Compound, Space group, Functional, Remark, Ratio of bulk modulus to shear modulus, Longitudinal sound velocity [km s⁻¹], Shear-wave speed cs [km s⁻¹], Debye sound velocity vD [km s⁻¹], θD [K], Minimal lattice thermal conductivity (k_min) [W/mK]
YSnOSe2, P4/nmm, r2SCAN+rVV10, "metallic, and in good metals electrons carry most of the heat", 1.96, 4.08, 2.25, 2.51, 266, 0.60
Zr₃Rh₂PdZn₂Al, Amm2, r2SCAN, "metallic, and in good metals electrons carry most of the heat", 3.65, 5.03, 2.25, 2.54, 294, 0.80
intermetallic IrPtBi₄, P2/m, r2SCAN+rVV10, "metallic, and in good metals electrons carry most of the heat", 3.94, 2.55, 1.11, 1.25, 126, 0.30
copper nickel fluoride (CuNiF₄), P2₁/c, r2SCAN+U, -, 2.90, 5.83, 2.83, 3.18, 424, 1.3
barium lanthanum iron oxide (Ba₂LaFe₃O₉), P-3m1, r2SCAN+U, -, 1.76, 6.61, 3.76, 4.18, 540, 1.5
C₂₈H₂₈CoN₂O₁₂, P-1, r2SCAN+rVV10, -, 2.05, 4.79, 2.60, 2.90, 423, 1.3
Nb2O3, R-3, r2SCAN, -, 2.19, 6.62, 3.52, 3.94, 490, 1.3
terbium cobalt germanide (Tb₃Co₂Ge₄), C2/m, r2SCAN, "metallic, and in good metals electrons carry most of the heat", 1.63, 4.54, 2.64, 2.93, 327, 0.77